DFT results

Formula & Symmetry & Method & Remark & Formation energy referenced to the C2/m phases of K$_2$Pb$_2$S$_3$ and Rb$_2$Pb$_2$S$_3$ [meV/atom] \\
\hline
RbKPb2S3 & Cm & DFT-LDA & doubtful: the cell and its end members may not have kept one structure & -0.540 \\